Calculated properties

r2SCAN run on aluminium niobate in F-43m, at 6 GPa finished: V/N = 22 Å³/atom
AM05 run on Ti₄RhPd in P4/mmm, -3% biaxial strain in the (001) plane finished: V/N = 15 Å³/atom
PBEsol run on Pb₂AlNbO₆ in Fm-3m finished: V/N = 12 Å³/atom
WC run on AlSbO₃ in R3m finished: V/N = 11 Å³/atom